Q: What does SevenNet-0 (machine-learned potential) give for CoLa2O6Ru (Fm-3m)?
A: The lowest optical phonon frequency at Γ (imaginary shown as negative) is -258.8 1/cm.

Q: What does Stillinger-Weber (force field) give for Hg5S3Se2 (R3m)?
A: The lowest optical phonon frequency at Γ (imaginary shown as negative) is 28.16 1/cm.

Q: What does GGA-PBEsol give for spinel CdS4Y2 (under biaxial strain of -0.5% in the (001) plane)?
A: The lowest optical phonon frequency at Γ (imaginary shown as negative) is 51.75 1/cm.

Q: What does GGA-PBEsol give for Ce3HfO8 (C2/m)?
A: The lowest optical phonon frequency at Γ (imaginary shown as negative) is 44.02 1/cm.